Calculated properties

formula	symmetry	system	theory	remark	work function [eV]
Ti$_{3}$AlN$_{4}$(11$\bar{2}$0) surface	P3m1	4.8 Å film	rev-vdW-DF2	-	3.6
3R-niobium disulfide	R3m	sheet, 1 layer	MS2	-	6.2
rocksalt scandium monosulfide(110) surface	Fm$\bar{3}$m	3.6 Å film	DFT-PBEsol	-	3.2
indium phosphide	-	(110) film, about 8 Å thick, with Ga for the outermost In	DFT-PBE	-	5.2
Al$_{2}$Cu	-	(001) film, about 13 Å thick ({111} on the underlying cubic axes)	DFT-PBEsol	-	4.2
IrO2	Pa-3	(110) surface, 5.2 Å film	DFT (r2SCAN)	doubtful: the cells may differ in a second way, such as a distortion that only some of them made, so their differences needn't come from the stated change	5.6
LaNi2SnSi	I4mm	(100) surface, 4.3 Å film	DFT-PBE	-	3.7
Pd$_{7}$Ga$_{3}$(010) surface	C2/m	8.2 Å film	DFT (r2SCAN)	-	4.6
PdSeS(010) surface	P2$_{1}$2$_{1}$2$_{1}$	11.5 Å film	DFT-PBEsol	-	4.6
CoNiGeSi	P21/m	(001) surface, 17.6 Å film	DFT-PBEsol	-	4.5
wilkmanite (trinickel tetraselenide)	-	(001) surface, 10.5 Å film	DFT (r2SCAN)	-	5.4
Au3In	Pmmn	(100) surface, 4.8 Å film	DFT-PBE	-	4.7
HfZrTi$_{2}$N$_{4}$(100) surface	I4/mmm	11.0 Å film	DFT-PBEsol	-	2.5
TiW2	C2/m	(100) surface, 11.8 Å film	DFT (r2SCAN)	-	3.7
ferrous chloride(100) surface	P4$_{2}$/mnm	14.8 Å film	DFT-PBE	not the ground state	5.8
TiGeSi(001) surface	C2/c	6.5 Å film	revPBE	-	3.6